DFT results

Crystal  Symmetry  Case  experiment  Functional  Remark  Surface energy σ [J/m^2]
half-Heusler PtYSb(110)  -  13.8 Å thick film  -  DFT (PBEsol)  -  1.32
ZnTe  F-43m  (110) surface, 8.7 Å film  surface energy = 0.56 J/m² ((110) face, fracture energy, fracture experiments)  bond-order (force field)  -  0.74
hexagonal ZnSe(10-10)  -  3.4 Å thick film  ZnSe (F-43m): surface energy = 0.6 J/m² ((110) face, fracture energy, fracture experiments)  PBE+D3(BJ)  -  0.52
CuPt  P4/mmm  (110) surface, 3.9 Å film  -  DFT (PBE)  -  1.78
orthorhombic Co2P(001)  -  6.5 Å thick film  -  DFT (PBEsol)  -  2.33
wurtzite GaN  P63mc  (10-10) surface, 5.5 Å film  -  WC  -  1.70
NbTiSi2(100)  No. 71  3.6 Å thick film  -  MACE-MPA-0 (machine-learned potential)  -  1.88
CuPt-type AlInP2(11-20)  -  8.1 Å thick film  -  DFT (PBEsol)  doubtful: it includes the strain energy of another functional's geometry  0.77
γ-TiAl  P4/mmm  (101) surface, 13.9 Å film  -  PET-OMAD-S (machine-learned potential)  -  1.82
InGa2AsSb2(100)  No. 119  8.3 Å thick film  -  PBE+D3  doubtful: it includes the strain energy of another functional's geometry  0.55
γ-P3N5  Imm2  (100) surface, 3.9 Å film  -  SevenNet-0 (machine-learned potential)  -  1.65
rock-salt ZrN(001)  -  6.8 Å thick film  -  PET-OMAD-S (machine-learned potential)  -  1.43
Nb2TiCN2(010)  No. 44  8.7 Å thick film  -  PET-MAD-S 1.6 (machine-learned potential)  -  1.35
AgSe(110)  No. 216  14.8 Å thick film  -  r²SCAN+D3(BJ)  -  0.46
TiZrO4(100)  No. 12  18.2 Å thick film  -  SevenNet-0 (machine-learned potential)  -  0.77
ZnCo3Si5(11-20)  No. 156  7.6 Å thick film  -  SevenNet-0 (machine-learned potential)  -  1.08
Pd(110)  -  8.4 Å thick film  Pd (fcc, Fm-3m): mean surface energy = 2.1 J/m²  PET-MAD-S 1.6 (machine-learned potential)  -  1.86
bcc Cr(111)  -  9.9 Å thick film  Cr (Im-3m): mean surface energy = 2.3 J/m² (solid at melting point)  MEAM (force field)  -  2.45
InGaAlAs3  Imm2  (010) surface, 10.3 Å film  -  DFT (r2SCAN)  -  0.71
Ni2LaB2C(100)  No. 139  7.6 Å thick film  -  DFT (PBE)  -  1.65
w-BN  P63mc  (11-20) surface, 5.1 Å film  -  revPBE  doubtful: it includes the strain energy of another functional's geometry  1.89
MoO2  Fd-3m  (001) surface, 6.1 Å film  -  DFT (r2SCAN)  -  0.29
IrO2(001)  No. 136  4.8 Å thick film  -  DFT (PBEsol)  doubtful: it includes the strain energy of another functional's geometry  2.91
Ga2Ta3(100)  No. 127  3.4 Å thick film  -  PET-OMAD-S (machine-learned potential)  -  2.74
YSc2In2N5  Immm  (010) surface, 4.7 Å film  -  PET-OMAD-S (machine-learned potential)  -  0.93
GaAl2Sb3  Imm2  (010) surface, 6.5 Å film  -  LAK  doubtful: it includes the strain energy of another functional's geometry  0.70
ZrTi2CN2(110)  No. 107  4.4 Å thick film  -  PET-OMat-S (machine-learned potential)  -  1.33
LaCuOTe  P4/nmm  (100) surface, 10.3 Å film  -  SevenNet-l3i5 (machine-learned potential)  -  0.55
NiPdGeSi(100)  No. 31  5.2 Å thick film  -  SevenNet-0 (machine-learned potential)  -  0.91
Cu2Ti(001)  No. 63  10.9 Å thick film  -  EAM (force field)  -  1.56
Al3PAs2(100)  No. 119  10.0 Å thick film  -  revPBE  doubtful: it includes the strain energy of another functional's geometry  0.69
PdCo2Fe(110)  No. 99  5.6 Å thick film  -  PET-OMat-S (machine-learned potential)  -  2.07